PET-OMat-S (machine-learned potential) run on NiCaSi2 (space group R-3m) finished: shear modulus (Hill average) = 38.41 GPa, Young's modulus (Hill average) = 99.36 GPa, energy relative to the Cmcm structure = 29.46 meV/atom, Poisson's ratio (Hill average) = 0.293, longitudinal speed of sound in a polycrystal = 5.994 km/s, transverse speed of sound in a polycrystal = 3.241 km/s